First-principles data

| Formula | Space group | System | Theory | Result |
|---|---|---|---|---|
| SrMo₅O₈(010) surface | P2₁/c | - | r2SCAN | surface energy σ 1.25 J m⁻² |
| ScAuSn₄ | R3m | - | PBEsol | modulus of elasticity in shear 25 GPa; Young's modulus E 65 GPa |
| Ag₂CuPO₄ | P2₁ | - | r2SCAN+rVV10 | ΔE_f -1.33 eV atom⁻¹ |
| Co₂BPSe₆ | P-1 | - | r2SCAN+rVV10 | calculated density 5.60 g/cm3; energy relative to competing phases 58 meV atom⁻¹; atomisation energy per atom 3.86 eV atom⁻¹ |
| ordered Sn₀.₅Ge₀.₅O₂ | I4₁/amd | - | r2SCAN+rVV10 | calculated density 6.24 g/cm3; energy relative to competing phases 160 meV atom⁻¹; atomisation energy per atom 4.92 eV atom⁻¹ |
| Tl2O | P-3m1 | (0001) surface | r2SCAN+rVV10 | surface energy σ 0.19 J m⁻² |
| TiCu₃P₂ | P-3m1 | - | r2SCAN+rVV10 | V/N 13.1 Å³/atom |
| Mo₂Mn₄Zn₄GaAl₂B₂ | Cmmm | - | r2SCAN | ΔE_f -0.23 eV atom⁻¹ |